{"compound": "HfMo2TiO8", "space_group": "Pm", "system": "at 8 GPa", "method": "DFT (PBEsol)", "N(E) within ~0.4 eV of EF [states/eV per atom]": 0.366}
{"compound": "NbMo2ReS8", "space_group": "P-6m2, hexagonal", "system": "(0001)-plane biaxial strain: -0.8%", "method": "PBE+D3(BJ)", "total magnetic moment per atom [μB per atom]": 0.03}